Calculated properties

According to r²SCAN, La3Ni2C6 (I4/mmm) has a formation energy of 0.68 eV atom⁻¹.
At the GGA-PBEsol level, Ce2Co2PbGeH2 (P4mm) shows a formation energy of -0.45 eV atom⁻¹.
According to GGA-PBEsol, Zr4Ru2NiGa (R-3m) has a formation energy of -0.46 eV atom⁻¹.
At the WC level, TaNbAsP (#8) (remark: doubtful: it includes the strain energy of another functional's geometry) shows a formation energy of -0.85 eV atom⁻¹.
At the SOGGA level, Zr4MoN5 (R-3m) (remark: doubtful: it includes the strain energy of another functional's geometry) shows a formation energy of -1.62 eV atom⁻¹.
According to GGA-PBEsol, Zn4Sn3SiAs8 (#5) has a formation energy of -0.12 eV atom⁻¹.
According to r²SCAN, Ru2AgNiAl4 intermetallic (#99) has a formation energy of -0.57 eV atom⁻¹.
At the PBEsol+D3(BJ) level, Cs3BiAs6Se12 (#147) (remark: doubtful: it includes the strain energy of another functional's geometry) shows a formation energy of -0.34 eV atom⁻¹.
At the GGA-PBEsol level, BAl4NAs4 (#44) shows a formation energy of -0.14 eV atom⁻¹.
At the r2SCAN+rVV10 level, Au2Cu3NiSn2 intermetallic (#38) shows a formation energy of 0.02 eV atom⁻¹.
According to HSE, Sr2Zn2GeSn (#187) has a formation energy of -0.55 eV atom⁻¹.
At the MACE-MPA-0 (machine-learned potential) level, the tungsten cobalt nickel silicide W2Co3NiSi6 (#160) shows a formation energy of -0.25 eV atom⁻¹.